First-principles data

LDA run on SrTiO3 perovskite containing 1 titanium vacancy and 2 oxygen vacancies per 4 formula units, most stable configuration found, fully relaxed cell (remark: not checked against measurements) finished: energy relative to 0.75 perovskite SrTiO3 + 0.25 rock-salt SrO = 639.3 meV per formula unit